Within HSE06, a neutral Mg-site vacancy in RbMgH$_2$F in P4/mmm (supercell size: 40 atoms, reference: pure elements) (remark: doubtful: it includes the strain energy of another functional's geometry) is found to have a formation energy E$_f$ of 6.84 eV.

Within PET-MAD-S 1.6 (machine-learned potential), a neutral Ag-on-In antisite in Ag6InSb in Pmm2 (32-atom cell, from the pure elements) is found to have a formation energy E$_f$ of 0.27 eV.

Within r2SCAN, a neutral native Ga interstitial in intermetallic Ba$_2$In$_3$Ga$_4$Sn in P-4m2 (supercell size: 30 atoms, reference: pure elements) (remark: doubtful) is found to have a formation energy E$_f$ of 1.69 eV.

Within r²SCAN+D3(BJ), a neutral Bi antisite on the Se site (next to 6 Sb) in BiSb$_5$Se$_3$Te$_6$ in P3m1 (supercell size: 45 atoms, reference: pure elements) is found to have a formation energy E$_f$ of 1.68 eV.

A neutral Sc-on-Pd antisite (next to 4 Ga, 3 Mg and 1 Sc) in MgScPd4Ga2 in R-3m (32-atom cell, from the pure elements) was studied in r2SCAN (remark: doubtful), where its formation energy E$_f$ equals 0.96 eV.

Within HSE06, a neutral Al-site vacancy in intermetallic LaPt$_3$Al$_2$ in P6/mmm (supercell size: 36 atoms, reference: pure elements) (remark: doubtful: it includes the strain energy of another functional's geometry) is found to have a formation energy E$_f$ of 2.22 eV.

Within r2SCAN, a neutral Zn-site vacancy (next to 4 S) in ordered Mg$_{0.4}$Zn$_{0.6}$S$_{0.8}$Se$_{0.2}$ in Cm (supercell size: 30 atoms, reference: pure elements) is found to have a formation energy E$_f$ of 4.83 eV.

A neutral Ga-site vacancy (next to 3 As, 2 Ga and 1 Sb) in ordered GaAs$_{0.5}$Sb$_{0.5}$ in P2$_1$ (supercell size: 32 atoms, reference: pure elements) was studied in MACE-MPA-0 (machine-learned potential), where its formation energy E$_f$ equals 0.41 eV.